First-principles data

- Y2NiGeO6 (P21/c): r2SCAN+U energy offset ΔE to the next same-spin valence band 0.01 eV
- Cs2WI6 (Fm-3m): r2SCAN+U+rVV10 energy offset ΔE to the next same-spin valence band 0.01 eV